Calculated properties

Within HSE, cubic intermetallic CrCoRuGa (#216) is found to have a calculated lowest direct bandgap of 0.49 eV. CsPu(PO4)2 (P-3) was studied in r²SCAN, where its calculated lowest direct bandgap equals 0.98 eV and its calculated band gap with SOC equals 0.96 eV. orthorhombic USCl₃ (#74) was studied in HSE, where its calculated lowest direct bandgap equals 2.13 eV. trigonal silver titanium fluoride Ag₂TiF₈ (#164) was studied in HSE, where its calculated lowest direct bandgap equals 2.78 eV. Within HSE, CaPd3V4O12 (R-3) is found to have a calculated lowest direct bandgap of 1.22 eV. monoclinic potassium manganese zirconium selenide K₂MnZr₂Se₆ (#12) was studied in HSE, where its calculated lowest direct bandgap equals 1.82 eV. Within r²SCAN, Pr2MoB2O9 (P-1) (remark: 4f levels left out) is found to have a calculated lowest direct bandgap of 3.65 eV. Within HSE, orthorhombic barium tin oxide BaSn₂O₃ (#74) is found to have a calculated lowest direct bandgap of 1.45 eV, a calculated band gap with SOC of 1.28 eV and a calculated smallest direct gap including spin–orbit coupling (SOC) of 1.45 eV.